When Cu4Zn3Al2 in #164 is calculated with r2SCAN+rVV10, the theoretical band gap is 0.00 eV.

When SrSnF6(001) in #225 (film 4.4 angstroms in thickness) is calculated with r2SCAN+D3(BJ), the theoretical smallest direct gap is 6.489 eV.